* CsLa₂O₄Rb (P6̄m2, #187), under uniaxial strain of -1% in the [11̄00] direction: SevenNet-l3i5 (machine-learned potential) E(ε) − E(0) 0.734 meV atom⁻¹, uniaxial stress σ (positive in tension) -1.125 GPa
* Ag4TeSe2 (P1): r²SCAN (remark: doubtful: it includes the strain energy of another functional's geometry) formation energy from the elements -0.1 eV atom⁻¹
* LuNiIn2 (Cmcm): HLE17 average DOS within approximately ±0.2 eV of the Fermi level 0.399 states/eV per atom
* AlCu₄Ti₅ (P4/mmm, #123): r²SCAN theoretical density 5.970 g/cm3, avg. NN distance r_NN 2.690 Å, lattice parameter a 2.802 Å, cell parameter along the c axis 18.43 Å, average of the 8 shortest interatomic distances from the Cu site 2.679 Å
* CSe (Pnma), at 0.5 GPa: rev-vdW-DF2 volume per atom 24 Å3/atom
* AlB₄N₅ (I4̄, #82): GFN1-xTB (tight binding) electron effective mass m* 1.96 m0
* C16H12S2 (P21): r²SCANh calculated bandgap 3.5 eV
* Mn₇Ni (Im3̄m, #229): GGA-PBEsol formation energy from the elements 0.1 eV atom⁻¹
* Ni₃Ta₄ (P6/mmm, #191): MACE-MPA-0 (machine-learned potential) elastic tensor component C44 72.87 GPa, Poisson's ratio (Voigt–Reuss–Hill average) 0.319, polycrystalline longitudinal elastic wave velocity v_l 4.811 km s⁻¹, isotropic aggregate V_S 2.482 km s⁻¹, elastic Debye temperature θ_D 336.3 K
* Ba₂BiHgSb (Cmc2₁, #36), +1.5% biaxial strain in (001), no Poisson relaxation: GGA-PBEsol E(ε) − E(0) 3.956 meV atom⁻¹, direction-averaged in-plane stress σ_ip (positive for tension) 1.187 GPa
* BaFeLaNbO₆ (I4̄, #82): vdW-DF2 average DOS within approximately ±0.2 eV of the Fermi level 0.367 states/eV per atom, spin polarisation near the Fermi level -100 %, maximum site-projected spin moment 3.560 Bohr magnetons
* Co2Ni2AgAl5 (P2/m), at 6 GPa: r²SCAN calculated bandgap 0.0 eV